Calculated properties

| crystal | symmetry | case | functional | cell volume per atom [A^3/atom] |
|---|---|---|---|---|
| NaK3Cs2H4F2 | C2 | (001) in-plane biaxial strain of +0.5% | PET-OMAD-S (machine-learned potential) | 22.9 |
| Mg2Cu3Bi | R-3m | - | r2SCAN-L | 18.7 |
| ordered HfSi0.5Ge0.5 | Pmn21 | - | HSE | 17.6 |
| Ti2ZrHfN4 | Pmm2 | - | GGA-PBEsol | 10.5 |